We ran r2SCAN+rVV10 on potassium thallium zirconium telluride (KTlZrTe3) (space group No. 11) and found that its energy separation ΔE to the next valence band is 0.29 eV.

When C8H21NO4S (space group No. 2) is calculated with r2SCAN+rVV10, the energy separation ΔE to the next valence band is 0.05 eV.

When strontium calcium arsenide (SrCa2As2) (space group No. 164) is calculated with r2SCAN+rVV10, the energy separation ΔE to the next valence band is 0.29 eV.

When lutetium molybdenum oxide (Lu2Mo3O12) (space group No. 113) is calculated with r2SCAN meta-GGA, the energy separation ΔE to the next valence band is 0.00 eV.

When Ca3SnSe4 (space group P4/mmm) is calculated with r2SCAN+rVV10, the energy separation ΔE to the next valence band is 2.35 eV.

We ran r2SCAN+rVV10 on C2H4N8O6 (space group P-1) and found that its energy separation ΔE to the next valence band is 0.03 eV.

When sodium lanthanum indium selenide (NaLa2InSe4) (space group No. 10) is calculated with r2SCAN+rVV10, the energy separation ΔE to the next valence band is 1.74 eV.

When YWN3 (space group C2/c) is calculated with r2SCAN meta-GGA, the energy separation ΔE to the next valence band is 0.10 eV.